Q: What does r²SCAN+rVV10 give for PbGe$_2$S$_4$ (Ama2, orthorhombic)?
A: The net magnetic moment is 0.0 μB/atom.

Q: What does r²SCAN+rVV10 give for AgSnF$_5$ (I-4, tetragonal)?
A: The volume is 15 Å³/atom.